First-principles data

At the ωB97X-D3(BJ) level, gaseous Co(MeCp)(C4H6)⁻ (doublet, rearranged, anion of: (butadiene)(methylcyclopentadienyl)cobalt) (remark: a ground state's spin is unsure) shows a Hirshfeld charge on the Co atom of 0.04 e and a Hirshfeld spin population on the Co atom of 1.18.